Simulation summary

## AlYTe₃ (Ama2)
r²SCAN and r²SCAN+rVV10 results
remark: signs depend on the cell's orientation
EO coefficient r33: 3.40 pm/V
EO coefficient r51: -1.23 pm/V
EO coefficient r23: -1.13 pm/V
EO coefficient r13: -0.59 pm/V
EO coefficient r42: -0.46 pm/V

## AlSiP (R3m)
DFT-r2SCAN results
remark: signs depend on the cell's orientation
EO coefficient r33: 1.20 pm/V
EO coefficient r13: -0.14 pm/V
EO coefficient r51: -0.11 pm/V
EO coefficient r22: -0.05 pm/V